Calculated properties

TM predicts that the (001) Ta4InSe4S4 surface (space group F-43m, #216) (15.6 Å film) has a N(E) within ~0.2 eV of EF of 0.376 states/eV per atom.
DFT (r2SCAN) predicts that In2AlBAs4 (space group Amm2, #38) has a cell length a of 3.989 Å, a unit-cell parameter b of 7.971 Å, a length of lattice vector c of 11.57 Å, a density ρ of 5.118 g cm⁻³, a mean NN distance of 2.332 Å and a ⟨dNN⟩ for As of 2.252 Å.
rev-vdW-DF2+U predicts that the Au_{Cu} defect (site 2 of 2) in kesterite Cu2ZnSnS4 (1 in 8) has a calculated energy gap between occupied and unoccupied states of 0.446 eV.
DFT (r2SCAN) gives the (11-20) RbCrVCl6 surface (space group P312, #149) (6.2 Å film) a mean NN distance of 2.390 Å, a slab thickness d between the centres of the outermost atoms of 6.154 Å and a closest atom–atom distance of 2.225 Å.